With r2SCAN+rVV10, we obtain for orthorhombic CuSbS2(001) with a cubic TiN(100) overlayer (remark: this method failed a lab check: work of separation) a work per unit area to separate the interface into two free surfaces of 1.01 J m-2.
With r2SCAN+rVV10, we obtain for the Fe(110)/Zr-terminated CaZrO3(010) interface (remark: this method failed a lab check: a work of adhesion's change between two substrates) a reversible work per unit area to separate the interface into two free surfaces of 1.76 J m-2, a work of adhesion W_ad (at most 2γ_metal) of 1.76 J m-2 and a contact angle (CA) of 112 °.